Relaxed structures from a DFT study of F on C's site at the Si core of the Frank partial of vacancy type in SiC (P63mc)

They can include metastable forms and reference structures, such as a clean host or a free molecule. Learned potentials proposed many of the starting structures, and made any amorphous part.

The defect in the perfect supercell (C383FSi384, net moment 1 μB), relaxed in r2SCAN:
768
Lattice="15.992 -20.1532 0 15.992 20.1532 0 0 0 12.3107" pbc="T T T"
C 17.787 -15.664 0.024
Si 16 -15.087 0.013
C 21.321 -13.223 0.008
Si 14.214 -12.577 0
Si 19.547 -12.584 0.006
C 8.885 -10.699 -0.001
C 14.214 -10.686 0
C 19.546 -10.691 0.004
Si 10.661 -10.071 0
Si 15.992 -10.064 0.001
Si 21.323 -10.072 0.004
C 10.661 -8.183 0.001
C 15.992 -8.178 0.001
C 21.323 -8.184 0.002
Si 7.108 -7.559 0.001
Si 12.437 -7.551 0.001
Si 23.1 -7.556 0.001
Si 17.77 -7.549 0.002
C 7.108 -5.663 0.003
C 12.437 -5.657 0.002
C 17.769 -5.656 0.001
C 23.101 -5.661 -0.001
Si 5.331 -5.043 0.002
Si 10.66 -5.036 0.002
Si 15.992 -5.033 0.001
Si 21.324 -5.036 0
C 5.328 -3.153 0.004
C 10.659 -3.148 0.004
C 15.992 -3.146 0.001
Si 3.552 -2.527 0.002
Si 8.882 -2.518 0.005
Si 14.215 -2.516 0.002
Si 19.548 -2.516 0
C 3.546 -0.629 0.008
C 8.881 -0.623 0.007
C 14.215 -0.622 0.003
C 19.549 -0.622 0
Si 5.324 0 0.01
Si 10.659 0 0.006
Si 15.993 0.001 0.002
C 5.318 1.889 0.02
C 10.658 1.888 0.006
C 15.993 1.888 0.001
Si 7.099 2.52 0.011
Si 12.436 2.518 0.004
Si 17.77 2.518 -0.001
C 7.103 4.415 0.009
C 12.437 4.412 0.003
C 17.77 4.412 -0.001
Si 5.326 5.041 0.012
Si 10.659 5.036 0.005
Si 15.993 5.034 0.001
C 10.66 6.924 0.004
C 15.993 6.922 0.001
C 21.325 6.924 -0.001
Si 8.883 7.556 0.005
Si 14.215 7.552 0.002
Si 19.548 7.553 0
C 14.215 9.445 0.001
C 19.548 9.447 0
C 8.883 9.45 0.003
Si 10.66 10.071 0.002
Si 15.993 10.066 0
Si 21.325 10.072 0
C 10.66 11.958 0
C 15.993 11.954 -0.001
C 21.324 11.96 0.002
Si 12.437 12.584 -0.001
Si 17.77 12.583 0
C 17.771 14.476 0
Si 17.698 -17.527 0.173
Si 13.331 -15.095 1.538
C 13.326 -13.209 1.536
Si 11.55 -12.587 1.536
Si 16.882 -12.577 1.542
C 11.549 -10.693 1.538
C 16.881 -10.686 1.541
C 22.211 -10.698 1.543
Si 7.997 -10.077 1.539
Si 13.326 -10.068 1.54
Si 18.659 -10.067 1.543
C 7.997 -8.188 1.54
C 13.326 -8.18 1.54
C 18.658 -8.18 1.541
C 23.988 -8.189 1.54
Si 9.773 -7.554 1.54
Si 20.435 -7.552 1.54
Si 25.765 -7.561 1.539
Si 15.103 -7.549 1.54
C 9.772 -5.66 1.541
C 15.103 -5.656 1.54
C 20.435 -5.658 1.539
C 25.765 -5.666 1.537
Si 7.995 -5.038 1.542
Si 13.326 -5.034 1.541
Si 18.658 -5.034 1.539
Si 23.989 -5.038 1.537
C 2.664 -3.157 1.54
C 29.311 -3.184 1.545
C 7.993 -3.149 1.543
C 13.325 -3.146 1.541
C 18.658 -3.146 1.539
C 23.991 -3.149 1.536
Si 6.217 -2.519 1.544
Si 11.548 -2.517 1.542
Si 16.881 -2.516 1.54
Si 22.214 -2.517 1.537
Si 27.545 -2.522 1.534
C 0.873 -0.622 1.509
C 6.214 -0.624 1.547
C 11.548 -0.623 1.544
C 16.882 -0.622 1.54
C 22.217 -0.623 1.536
C 27.561 -0.62 1.529
Si 2.663 0.009 1.539
Si 7.992 0.001 1.546
Si 13.325 0 1.542
Si 18.66 0.001 1.538
Si 23.995 0.001 1.533
Si 29.349 -0.003 1.521
C 7.991 1.889 1.548
C 13.325 1.888 1.542
C 18.659 1.888 1.538
C 23.998 1.889 1.533
C 29.444 1.898 1.485
Si 9.77 2.519 1.545
Si 15.103 2.518 1.54
Si 20.438 2.519 1.536
Si 25.78 2.519 1.527
C 9.771 4.413 1.544
C 15.103 4.412 1.54
C 20.437 4.413 1.536
C 25.772 4.415 1.532
Si 7.994 5.038 1.547
Si 13.326 5.035 1.542
Si 18.659 5.035 1.538
Si 23.994 5.037 1.534
C 7.995 6.926 1.545
C 13.326 6.922 1.541
C 18.659 6.923 1.539
C 23.991 6.926 1.536
Si 6.219 7.561 1.546
Si 11.549 7.553 1.542
Si 16.882 7.552 1.539
Si 22.214 7.555 1.538
C 11.549 9.447 1.541
C 16.882 9.446 1.539
C 22.213 9.45 1.539
Si 7.996 10.076 1.542
Si 13.326 10.068 1.54
Si 18.659 10.069 1.539
C 13.326 11.955 1.539
C 18.659 11.957 1.54
Si 15.103 12.582 1.539
Si 20.435 12.591 1.54
C 15.102 14.475 1.538
C 20.434 14.486 1.541
Si 13.321 15.089 1.542
Si 18.658 15.104 1.54
Si 16.881 17.607 1.54
Si 15.285 -17.527 1.555
C 15.113 -15.665 1.562
Si 18.67 -15.082 1.565
C 18.662 -13.201 1.554
C 2.688 1.894 1.597
Si 4.45 2.526 1.566
C 4.445 4.421 1.556
Si 28.488 2.52 3.04
Si 15.99 -20.145 3.07
C 16.026 -18.26 3.113
Si 17.794 -17.63 3.129
C 17.776 -15.729 3.095
Si 16.004 -15.082 3.098
C 10.666 -13.225 3.074
C 16 -13.201 3.087
C 21.324 -13.221 3.087
Si 14.217 -12.583 3.078
Si 19.55 -12.58 3.09
C 8.886 -10.7 3.077
C 14.216 -10.69 3.078
C 19.548 -10.688 3.084
Si 10.662 -10.073 3.078
Si 15.993 -10.066 3.08
Si 21.325 -10.071 3.083
C 10.661 -8.184 3.079
C 15.992 -8.179 3.079
C 21.324 -8.183 3.08
Si 7.108 -7.558 3.079
Si 12.438 -7.552 3.079
Si 23.101 -7.555 3.078
Si 17.769 -7.55 3.08
C 7.107 -5.662 3.08
C 12.437 -5.658 3.08
C 17.769 -5.656 3.079
C 23.1 -5.661 3.076
Si 5.33 -5.04 3.08
Si 10.66 -5.036 3.08
Si 15.992 -5.033 3.079
Si 21.324 -5.035 3.077
Si 26.653 -5.043 3.075
C 5.328 -3.151 3.082
C 26.655 -3.152 3.073
C 10.659 -3.147 3.081
C 15.992 -3.146 3.079
C 21.325 -3.147 3.076
Si 3.552 -2.52 3.082
Si 8.882 -2.517 3.082
Si 14.214 -2.516 3.08
Si 19.548 -2.516 3.077
Si 24.88 -2.517 3.074
C 3.545 -0.623 3.081
C 8.881 -0.623 3.085
C 14.214 -0.622 3.081
C 19.549 -0.622 3.077
C 24.887 -0.622 3.07
C 30.214 -0.631 3.067
Si 5.327 0.002 3.087
Si 10.659 0.001 3.083
Si 15.992 0.001 3.079
Si 21.327 0.001 3.074
Si 26.668 0.002 3.066
C 5.338 1.891 3.101
C 10.659 1.889 3.084
C 15.992 1.888 3.079
C 21.327 1.889 3.073
C 26.691 1.891 3.053
Si 7.111 2.52 3.092
Si 12.436 2.518 3.082
Si 17.77 2.518 3.077
Si 23.106 2.519 3.07
C 7.109 4.416 3.088
C 12.437 4.412 3.081
C 17.77 4.412 3.077
C 23.104 4.414 3.072
C 28.443 4.416 3.068
Si 5.334 5.043 3.092
Si 10.66 5.036 3.083
Si 15.992 5.034 3.079
Si 21.326 5.036 3.075
Si 26.662 5.037 3.07
C 10.66 6.924 3.082
C 15.993 6.922 3.078
C 21.325 6.924 3.076
Si 8.884 7.556 3.083
Si 14.215 7.552 3.08
Si 19.548 7.553 3.077
Si 24.88 7.557 3.075
C 14.216 9.446 3.079
C 19.548 9.448 3.078
C 8.883 9.45 3.081
Si 10.66 10.071 3.08
Si 15.993 10.068 3.078
Si 21.324 10.073 3.078
C 10.66 11.959 3.078
C 15.993 11.956 3.077
C 21.323 11.962 3.078
Si 12.436 12.584 3.079
Si 17.77 12.588 3.078
C 12.435 14.476 3.079
C 17.769 14.483 3.078
Si 15.992 15.102 3.076
C 15.992 16.994 3.074
Si 14.215 17.625 3.072
Si 15.115 -17.628 4.622
C 15.111 -15.73 4.62
Si 13.333 -15.112 4.612
Si 18.663 -15.107 4.633
C 13.33 -13.221 4.614
C 18.661 -13.217 4.626
Si 11.553 -12.593 4.614
Si 16.887 -12.577 4.623
C 11.551 -10.697 4.616
C 16.884 -10.685 4.62
C 22.212 -10.698 4.622
Si 7.997 -10.077 4.616
Si 13.327 -10.07 4.617
Si 18.66 -10.066 4.622
C 7.996 -8.188 4.617
C 13.326 -8.182 4.618
C 18.658 -8.179 4.619
C 23.988 -8.189 4.617
Si 9.772 -7.555 4.617
Si 20.436 -7.552 4.618
Si 25.765 -7.56 4.616
Si 15.103 -7.55 4.618
C 9.772 -5.66 4.619
C 15.103 -5.656 4.618
C 20.435 -5.658 4.616
C 25.764 -5.665 4.613
Si 7.995 -5.038 4.619
Si 13.326 -5.034 4.618
Si 18.658 -5.034 4.617
Si 23.988 -5.038 4.614
C 2.665 -3.154 4.619
C 29.319 -3.158 4.61
C 7.994 -3.149 4.621
C 13.325 -3.146 4.619
C 18.658 -3.146 4.616
C 23.99 -3.149 4.612
Si 6.217 -2.519 4.622
Si 11.548 -2.516 4.62
Si 16.881 -2.516 4.617
Si 22.214 -2.517 4.614
Si 27.543 -2.521 4.611
C 0.89 -0.627 4.604
C 6.214 -0.624 4.626
C 11.547 -0.622 4.622
C 16.881 -0.622 4.617
C 22.216 -0.622 4.612
C 27.548 -0.626 4.608
Si 2.666 0.002 4.627
Si 7.992 0.001 4.625
Si 13.325 0.001 4.62
Si 18.659 0.001 4.615
Si 23.995 0.001 4.609
Si 29.325 -0.001 4.606
C 7.996 1.889 4.631
C 13.325 1.888 4.621
C 18.659 1.888 4.615
C 24 1.889 4.603
C 29.334 1.889 4.597
Si 4.451 2.522 4.641
Si 9.772 2.519 4.625
Si 15.103 2.518 4.618
Si 20.437 2.519 4.612
Si 25.782 2.52 4.597
C 4.446 4.418 4.631
C 9.772 4.413 4.623
C 15.103 4.412 4.618
C 20.436 4.413 4.613
C 25.772 4.414 4.607
Si 7.996 5.038 4.626
Si 13.326 5.034 4.62
Si 18.659 5.035 4.615
Si 23.994 5.037 4.61
C 7.996 6.927 4.624
C 13.326 6.922 4.619
C 18.659 6.923 4.616
C 23.991 6.926 4.614
Si 6.22 7.561 4.625
Si 11.549 7.553 4.62
Si 16.882 7.552 4.617
Si 22.214 7.555 4.615
C 11.549 9.447 4.619
C 16.882 9.446 4.616
C 22.213 9.45 4.616
Si 7.996 10.076 4.62
Si 13.327 10.068 4.618
Si 18.659 10.07 4.616
C 13.327 11.956 4.616
C 18.659 11.959 4.616
Si 15.103 12.586 4.615
Si 20.435 12.592 4.617
C 15.102 14.481 4.613
C 20.434 14.488 4.618
Si 13.325 15.106 4.613
Si 18.657 15.11 4.618
Si 16.881 17.631 4.613
C 2.681 1.89 4.657
C 26.654 -3.154 6.148
C 24.879 -0.625 6.148
C 30.211 -0.633 6.144
Si -0.001 0.002 6.145
Si 26.657 -0.001 6.146
C 21.327 1.888 6.149
C 26.653 1.888 6.139
Si 23.105 2.519 6.145
Si 28.43 2.514 6.132
C 23.103 4.414 6.149
C 28.434 4.413 6.147
Si 26.658 5.038 6.148
C 15.991 16.992 6.146
Si 14.216 17.627 6.147
C 15.993 -18.262 6.152
Si 17.767 -17.631 6.184
C 17.771 -15.733 6.169
Si 15.997 -15.103 6.156
C 10.664 -13.225 6.152
C 15.997 -13.213 6.156
C 21.324 -13.223 6.165
Si 14.217 -12.588 6.154
Si 19.548 -12.589 6.164
C 8.886 -10.7 6.154
C 14.216 -10.693 6.155
C 19.547 -10.694 6.16
Si 10.662 -10.074 6.154
Si 15.993 -10.066 6.157
Si 21.324 -10.073 6.16
C 10.661 -8.185 6.156
C 15.992 -8.179 6.157
C 21.323 -8.185 6.157
Si 7.108 -7.558 6.156
Si 12.437 -7.552 6.156
Si 23.1 -7.556 6.156
Si 17.769 -7.549 6.157
C 7.107 -5.663 6.157
C 12.437 -5.658 6.157
C 17.769 -5.656 6.156
C 23.1 -5.662 6.153
Si 5.33 -5.04 6.158
Si 10.66 -5.036 6.157
Si 15.992 -5.033 6.156
Si 21.323 -5.036 6.154
Si 26.653 -5.043 6.151
C 5.329 -3.151 6.16
C 10.659 -3.147 6.159
C 15.992 -3.146 6.156
C 21.324 -3.148 6.153
Si 3.553 -2.52 6.16
Si 8.882 -2.517 6.161
Si 14.214 -2.516 6.158
Si 19.547 -2.516 6.154
Si 24.878 -2.519 6.15
C 3.551 -0.625 6.166
C 8.879 -0.623 6.165
C 14.214 -0.622 6.159
C 19.548 -0.622 6.154
Si 5.327 0.001 6.168
Si 10.658 0 6.162
Si 15.992 0.001 6.157
Si 21.326 0.001 6.151
C 5.332 1.89 6.179
C 10.657 1.888 6.165
C 15.992 1.888 6.157
Si 7.106 2.52 6.171
Si 12.436 2.518 6.161
Si 17.771 2.518 6.154
C 7.107 4.415 6.166
C 12.437 4.412 6.159
C 17.77 4.412 6.154
Si 5.331 5.041 6.169
Si 10.66 5.035 6.162
Si 15.993 5.034 6.156
Si 21.326 5.036 6.151
C 10.66 6.924 6.16
C 15.993 6.922 6.156
C 21.325 6.924 6.153
Si 8.884 7.556 6.162
Si 14.216 7.551 6.157
Si 19.548 7.553 6.154
Si 24.879 7.558 6.153
C 14.216 9.445 6.156
C 19.548 9.448 6.154
C 8.884 9.451 6.159
Si 10.661 10.072 6.157
Si 15.993 10.068 6.155
Si 21.324 10.073 6.154
C 10.661 11.96 6.155
C 15.993 11.956 6.153
C 21.323 11.962 6.155
Si 12.437 12.588 6.153
Si 17.77 12.588 6.155
C 12.437 14.482 6.15
C 17.769 14.484 6.155
Si 15.991 15.103 6.15
Si 15.083 -17.627 7.686
C 15.108 -15.728 7.688
Si 13.328 -15.111 7.69
Si 18.656 -15.111 7.708
C 13.328 -13.22 7.691
C 18.658 -13.22 7.702
Si 11.55 -12.591 7.691
Si 16.884 -12.581 7.694
C 11.55 -10.696 7.693
C 16.882 -10.688 7.695
C 22.211 -10.699 7.699
Si 7.996 -10.076 7.693
Si 13.326 -10.07 7.693
Si 18.659 -10.067 7.697
C 7.996 -8.188 7.694
C 13.326 -8.181 7.695
C 18.658 -8.18 7.696
C 23.987 -8.189 7.695
Si 9.772 -7.555 7.694
Si 20.435 -7.552 7.696
Si 25.764 -7.562 7.693
Si 15.103 -7.549 7.695
C 9.772 -5.66 7.696
C 15.103 -5.656 7.695
C 20.435 -5.658 7.694
C 25.763 -5.668 7.689
Si 7.995 -5.038 7.696
Si 13.325 -5.034 7.696
Si 18.658 -5.034 7.695
Si 23.988 -5.039 7.691
C 2.666 -3.157 7.697
C 23.988 -3.151 7.689
C 29.317 -3.162 7.685
C 7.993 -3.149 7.699
C 13.325 -3.146 7.697
C 18.659 -3.146 7.694
Si 6.216 -2.518 7.7
Si 11.548 -2.517 7.698
Si 16.881 -2.516 7.695
Si 22.212 -2.518 7.691
Si 27.54 -2.525 7.687
C 0.888 -0.641 7.678
C 6.212 -0.623 7.708
C 11.547 -0.623 7.7
C 16.882 -0.622 7.695
C 22.212 -0.624 7.69
C 27.54 -0.632 7.685
Si 2.659 0.001 7.706
Si 7.989 0.001 7.705
Si 13.325 0 7.698
Si 18.66 0.001 7.693
Si 23.989 0 7.687
Si 29.314 -0.007 7.677
C 2.661 1.891 7.727
C 7.986 1.889 7.713
C 13.325 1.888 7.699
C 18.661 1.888 7.693
C 23.986 1.888 7.683
C 29.305 1.872 7.659
Si 4.434 2.52 7.716
Si 9.766 2.519 7.705
Si 15.104 2.518 7.696
Si 20.439 2.518 7.69
Si 25.762 2.519 7.68
C 4.44 4.416 7.707
C 9.77 4.413 7.701
C 15.103 4.412 7.695
C 20.438 4.413 7.691
C 25.765 4.416 7.685
Si 7.993 5.037 7.704
Si 13.326 5.034 7.697
Si 18.66 5.035 7.693
Si 23.99 5.038 7.688
C 7.995 6.926 7.701
C 13.326 6.922 7.697
C 18.659 6.923 7.693
C 23.989 6.927 7.691
Si 6.219 7.559 7.703
Si 11.549 7.553 7.698
Si 16.882 7.552 7.694
Si 22.213 7.556 7.692
C 11.549 9.447 7.696
C 16.882 9.446 7.694
C 22.212 9.45 7.693
Si 7.996 10.075 7.698
Si 13.326 10.067 7.694
Si 18.659 10.069 7.693
C 13.326 11.954 7.691
C 18.659 11.957 7.693
Si 15.102 12.582 7.69
Si 20.435 12.591 7.694
C 15.1 14.473 7.685
C 20.435 14.486 7.696
Si 13.325 15.102 7.688
Si 18.658 15.107 7.695
Si 16.88 17.619 7.682
C 16.014 -18.307 9.18
C 17.764 -15.733 9.25
Si 15.998 -15.084 9.221
C 10.659 -13.219 9.23
C 15.995 -13.204 9.232
C 21.321 -13.225 9.242
Si 14.214 -12.583 9.229
Si 19.547 -12.585 9.238
C 8.884 -10.698 9.232
C 14.215 -10.69 9.232
C 19.547 -10.691 9.236
Si 10.66 -10.072 9.232
Si 15.992 -10.066 9.233
Si 21.324 -10.072 9.237
C 10.661 -8.184 9.233
C 15.992 -8.179 9.234
C 21.323 -8.184 9.235
Si 7.108 -7.558 9.233
Si 12.437 -7.551 9.233
Si 23.1 -7.556 9.234
Si 17.769 -7.55 9.235
C 7.107 -5.663 9.235
C 12.437 -5.658 9.234
C 17.769 -5.656 9.234
C 23.101 -5.662 9.232
Si 5.331 -5.042 9.235
Si 10.66 -5.036 9.235
Si 15.992 -5.033 9.234
Si 21.324 -5.036 9.232
Si 26.651 -5.048 9.227
C 5.329 -3.151 9.238
C 26.649 -3.16 9.224
C 10.659 -3.148 9.237
C 15.992 -3.146 9.234
C 21.325 -3.148 9.231
Si 3.552 -2.522 9.238
Si 8.882 -2.518 9.238
Si 14.215 -2.516 9.235
Si 19.548 -2.516 9.233
Si 24.875 -2.521 9.227
C 8.881 -0.623 9.242
C 14.215 -0.622 9.236
C 19.548 -0.622 9.232
C 24.875 -0.627 9.225
C 30.204 -0.643 9.222
Si 5.318 0.002 9.249
Si 10.658 0 9.239
Si 15.993 0.001 9.235
Si 21.326 0 9.23
Si 26.65 0 9.22
C 10.658 1.888 9.241
C 15.993 1.888 9.234
C 21.327 1.888 9.23
C 26.643 1.888 9.212
Si 12.436 2.518 9.238
Si 17.771 2.518 9.232
Si 23.106 2.518 9.227
Si 28.43 2.524 9.199
C 7.101 4.414 9.244
C 12.436 4.412 9.237
C 17.771 4.412 9.232
C 23.104 4.413 9.229
C 28.422 4.423 9.226
Si 5.325 5.037 9.247
Si 10.659 5.035 9.239
Si 15.993 5.034 9.234
Si 21.326 5.036 9.23
Si 26.649 5.045 9.225
C 10.66 6.924 9.238
C 15.993 6.922 9.234
C 21.325 6.924 9.231
Si 8.883 7.556 9.239
Si 14.215 7.551 9.235
Si 19.548 7.553 9.232
Si 24.876 7.561 9.23
C 8.883 9.45 9.237
C 14.215 9.445 9.233
C 19.547 9.447 9.232
Si 10.66 10.071 9.235
Si 15.993 10.067 9.232
Si 21.324 10.072 9.232
C 10.659 11.958 9.232
C 15.992 11.954 9.23
C 21.324 11.96 9.232
Si 12.436 12.583 9.229
Si 17.77 12.583 9.231
C 12.434 14.474 9.224
C 17.77 14.476 9.232
Si 15.989 15.087 9.222
C 15.986 16.967 9.213
Si 14.212 17.612 9.224
Si 15.993 20.119 9.212
Si 17.752 -17.634 9.27
C 3.541 -0.62 9.252
C 5.299 1.891 9.268
Si 7.089 2.52 9.254
Si 14.842 -17.48 10.32
C 0.902 -0.73 10.725
Si 16.895 17.558 10.738
C 15.104 -15.709 10.772
Si 13.312 -15.086 10.765
Si 18.659 -15.094 10.782
C 13.324 -13.206 10.77
C 18.658 -13.208 10.775
Si 11.545 -12.585 10.769
Si 16.882 -12.576 10.773
C 11.548 -10.692 10.771
C 16.881 -10.685 10.773
C 22.21 -10.699 10.776
Si 7.996 -10.077 10.771
Si 13.325 -10.067 10.771
Si 18.659 -10.067 10.774
C 7.996 -8.188 10.773
C 13.326 -8.18 10.772
C 18.658 -8.18 10.774
C 23.988 -8.189 10.773
Si 9.772 -7.554 10.773
Si 20.435 -7.552 10.773
Si 25.765 -7.562 10.771
Si 15.103 -7.549 10.773
C 9.772 -5.66 10.774
C 15.103 -5.656 10.773
C 20.435 -5.658 10.772
C 25.765 -5.667 10.77
Si 7.995 -5.038 10.774
Si 13.326 -5.034 10.773
Si 18.658 -5.034 10.772
Si 23.989 -5.039 10.77
C 2.678 -3.183 10.772
C 23.99 -3.15 10.769
C 29.306 -3.186 10.754
C 7.993 -3.149 10.777
C 13.326 -3.146 10.774
C 18.659 -3.146 10.772
Si 6.216 -2.519 10.777
Si 11.548 -2.517 10.775
Si 16.881 -2.516 10.773
Si 22.214 -2.517 10.77
Si 27.533 -2.533 10.761
C 6.213 -0.624 10.783
C 11.548 -0.623 10.777
C 16.882 -0.622 10.773
C 22.215 -0.623 10.77
C 27.531 -0.64 10.757
Si 2.639 -0.002 10.795
Si 7.991 0 10.781
Si 13.326 0 10.775
Si 18.66 0.001 10.771
Si 23.993 0 10.767
Si 29.302 -0.034 10.757
C 29.258 1.846 10.753
C 7.988 1.888 10.784
C 13.326 1.888 10.776
C 18.66 1.888 10.771
C 23.996 1.888 10.768
Si 4.389 2.521 10.816
Si 9.767 2.519 10.779
Si 15.104 2.518 10.774
Si 20.438 2.519 10.769
Si 25.777 2.519 10.762
C 4.432 4.416 10.787
C 9.769 4.413 10.778
C 15.103 4.412 10.773
C 20.437 4.413 10.769
C 25.77 4.416 10.767
Si 7.992 5.037 10.781
Si 13.326 5.034 10.775
Si 18.66 5.035 10.771
Si 23.992 5.037 10.768
C 7.994 6.926 10.778
C 13.326 6.922 10.774
C 18.659 6.923 10.771
C 23.99 6.927 10.769
Si 6.218 7.56 10.779
Si 11.549 7.553 10.775
Si 16.882 7.552 10.772
Si 22.213 7.555 10.77
C 11.549 9.447 10.774
C 16.882 9.445 10.772
C 22.212 9.45 10.771
Si 7.995 10.075 10.775
Si 13.326 10.067 10.772
Si 18.659 10.068 10.771
C 13.325 11.954 10.77
C 18.659 11.956 10.771
Si 15.103 12.58 10.77
Si 20.438 12.586 10.772
C 15.102 14.473 10.767
C 20.44 14.478 10.773
Si 13.32 15.087 10.761
Si 18.665 15.09 10.771
C 2.565 1.898 10.865
F 15.72 -18.895 11.846
Si 15.95 19.83 12.236
C 10.664 -13.223 12.308
C 15.99 -13.201 12.308
Si 26.653 -5.045 12.309
C 26.654 -3.156 12.307
C 21.325 -3.148 12.309
Si 24.879 -2.519 12.307
C 30.161 -0.731 12.295
C 24.884 -0.624 12.306
Si 21.327 0.001 12.308
Si 26.664 0.001 12.302
C 21.328 1.889 12.308
C 26.674 1.89 12.306
Si 23.107 2.519 12.306
Si 28.463 2.518 12.302
C 23.104 4.414 12.307
C 28.443 4.419 12.306
Si 21.326 5.036 12.308
Si 26.66 5.039 12.305
Si 24.878 7.558 12.308
C 12.437 14.476 12.308
Si 15.992 15.087 12.308
C 15.988 16.978 12.301
Si 14.178 17.557 12.303
